Computed values

* CdZn2S3 (Cc, #9), temperature: 300 K: DFT-r2SCAN median free path (heat carriers) 240 nm, median speed (heat carriers) 2.5 km/s, median lifetime (heat carriers) 86 ps
* MnInGaS4 (R3m), at 600 K: r2SCAN+rVV10 median free path (heat carriers) 15 nm, median speed (heat carriers) 2.1 km/s, median lifetime (heat carriers) 6.6 ps
* Ba4SnP4 (P4_2/nmc, #137), temperature: 300 K: r2SCAN+rVV10 median free path (heat carriers) 57 nm, median speed (heat carriers) 2.0 km/s, median lifetime (heat carriers) 25 ps
* AgCoO2 (P6_3/mmc, #194), temperature: 300 K: r2SCAN+U median free path (heat carriers) 93 nm, median speed (heat carriers) 4.7 km/s, median lifetime (heat carriers) 19 ps
* CaBO2(OH) (P21/c), at 600 K: DFT-r2SCAN median free path (heat carriers) 9.5 nm, median speed (heat carriers) 3.4 km/s, median lifetime (heat carriers) 2.4 ps
* Co5MnSe8 (F-43m, #216), temperature: 600 K: DFT-r2SCAN median free path (heat carriers) 43 nm, median speed (heat carriers) 2.5 km/s, median lifetime (heat carriers) 17 ps
* CaMg14NiO16 (Pmmm, #47), temperature: 300 K: r2SCAN+U median free path (heat carriers) 190 nm, median speed (heat carriers) 5.8 km/s, median lifetime (heat carriers) 35 ps
* LaY2TaO7 (Cmcm, #63), temperature: 300 K: DFT-r2SCAN median free path (heat carriers) 27 nm, median speed (heat carriers) 3.1 km/s, median lifetime (heat carriers) 6.5 ps
* Na6MnO4 (P6_3mc, #186), temperature: 300 K: r2SCAN+U median free path (heat carriers) 19 nm, median speed (heat carriers) 2.8 km/s, median lifetime (heat carriers) 5.0 ps
* Ru2ZrGe (Fm-3m, #225), temperature: 300 K: DFT-r2SCAN median free path (heat carriers) 24 nm, median speed (heat carriers) 2.8 km/s, median lifetime (heat carriers) 9.9 ps
* MgCo3MnO8 (C2), at 300 K: r2SCAN+U median free path (heat carriers) 43 nm, median speed (heat carriers) 4.9 km/s, median lifetime (heat carriers) 8.9 ps
* GaTe (R3m), at 600 K: r2SCAN+rVV10 median free path (heat carriers) 46 nm, median speed (heat carriers) 1.8 km/s, median lifetime (heat carriers) 22 ps